DFT results

With PBEsol on HSE06 geometries, we obtain for an O vacancy with added 2 H (charge +4; 1.6 Å into the amorphous Al2O3 from the interface; nearest its centre are O at 1.3 Å, H at 1.4 Å and O at 1.8 Å) in a stack of amorphous Al2O3 on amorphous InGaZn4O7 (remark: atoms' shifts narrowly missed their lab check; one small model of the interface; includes a wider rearrangement of the stack; atoms move off their sites; the passivant doesn't stay bonded at the defect) an initial-state O 1s binding-energy shift caused by the defect (one atom 1.3 Å from the defect's centre) of 3.73 eV, an initial-state O 1s binding-energy shift caused by the defect (one atom 1.8 Å from the defect's centre) of 2.08 eV, an initial-state Al 2p binding-energy shift caused by the defect (one atom 1.8 Å from the defect's centre) of 1.50 eV, an initial-state Al 2p binding-energy shift caused by the defect (one atom 2.3 Å from the defect's centre) of 1.56 eV, an initial-state O 1s binding-energy shift caused by the defect (one atom 2.5 Å from the defect's centre) of 1.18 eV and an initial-state O 1s binding-energy shift caused by the defect (one atom 2.7 Å from the defect's centre) of 1.55 eV.

Calculations on a Si dangling bond (backed by three O) with added F (charge 0; 3.9 Å into the amorphous SiO2 from the interface; nearest its centre are Si at 0.8 Å, F at 0.8 Å and O at 2.0 Å) in a stack of SiO2 on Si(001) (model 3) with PBEsol on HSE06 geometries (remark: atoms' shifts narrowly missed their lab check; one small model of the interface) yield an initial-state O 1s binding-energy shift caused by the defect (mean over 3 atoms 3.9 Å from the defect's centre) of 0.00 eV, an initial-state O 1s binding-energy shift caused by the defect (one atom 4.0 Å from the defect's centre, the lower in value of 2 sorts there) of -0.04 eV, an initial-state O 1s binding-energy shift caused by the defect (one atom 4.0 Å from the defect's centre, the higher in value of 2 sorts there) of 0.02 eV, an initial-state O 1s binding-energy shift caused by the defect (one atom 4.2 Å from the defect's centre) of 0.03 eV, an initial-state Si 2p binding-energy shift caused by the defect (one atom 4.5 Å from the defect's centre) of -0.03 eV and an initial-state O 1s binding-energy shift caused by the defect (one atom 4.5 Å from the defect's centre) of 0.03 eV.

Calculations on an O vacancy (charge +2; 0.3 Å into the amorphous HfO2 from the interface; nearest its centre are O at 1.5 Å, Hf at 2.0 Å and Si at 2.1 Å) in a stack of HfO2 on SiO2 (both amorphous) with PBEsol on HSE06 geometries (remark: atoms' shifts narrowly missed their lab check; one small model of the interface; includes a wider rearrangement of the stack; atoms move off their sites) yield an initial-state O 1s binding-energy shift caused by the defect (one atom 1.5 Å from the defect's centre) of 3.04 eV, an initial-state Hf 4f binding-energy shift caused by the defect (one atom 2.0 Å from the defect's centre) of 1.11 eV, an initial-state Si 2p binding-energy shift caused by the defect (one atom 2.1 Å from the defect's centre) of 1.66 eV, an initial-state O 1s binding-energy shift caused by the defect (one atom 2.4 Å from the defect's centre) of 0.91 eV, an initial-state O 1s binding-energy shift caused by the defect (one atom 2.6 Å from the defect's centre) of 0.94 eV and an initial-state O 1s binding-energy shift caused by the defect (one atom 2.7 Å from the defect's centre) of 1.04 eV.

With PBEsol on r²SCAN geometries, we obtain for Al on Ti's site (in the electrode's outer plane; nearest its centre are Al at 0.0 Å, O at 1.8 Å and N at 2.0 Å) in a stack of TiN(001)/monoclinic HfO2(010)/TiN(001) capacitor with excess oxygen (3.7 atoms/nm²) (remark: atoms' shifts narrowly missed their lab check; one small model of the interface) an initial-state O 1s binding-energy shift caused by the defect (one atom 1.8 Å from the defect's centre) of -0.19 eV, an initial-state N 1s binding-energy shift caused by the defect (mean over 2 atoms 2.0 Å from the defect's centre) of -0.28 eV, an initial-state N 1s binding-energy shift caused by the defect (one atom 2.1 Å from the defect's centre) of -0.24 eV, an initial-state N 1s binding-energy shift caused by the defect (one atom 2.2 Å from the defect's centre) of -0.22 eV, an initial-state N 1s binding-energy shift caused by the defect (one atom 2.3 Å from the defect's centre) of -0.28 eV and an initial-state Ti 2p binding-energy shift caused by the defect (mean over 2 atoms 2.9 Å from the defect's centre) of 0.03 eV.

With PBEsol on HSE06 geometries, we obtain for an O vacancy with added H (charge +1; 2.8 Å into the amorphous SiO2 from the interface; nearest its centre are H at 0.0 Å, Si at 1.5 Å and O at 2.5 Å) in a stack of amorphous InGaZnO4 with an amorphous SiO2 overlayer (model #2) (remark: atoms' shifts narrowly missed their lab check; one small model of the interface; atoms move off their sites) an initial-state O 1s binding-energy shift caused by the defect (one atom 3.6 Å from the defect's centre, the lower in value of 2 sorts there) of 0.38 eV, an initial-state O 1s binding-energy shift caused by the defect (one atom 3.6 Å from the defect's centre, the higher in value of 2 sorts there) of 0.50 eV, an initial-state In 3d binding-energy shift caused by the defect (one atom 3.7 Å from the defect's centre) of 0.83 eV and an initial-state Si 2p binding-energy shift caused by the defect (one atom 3.8 Å from the defect's centre) of 0.39 eV.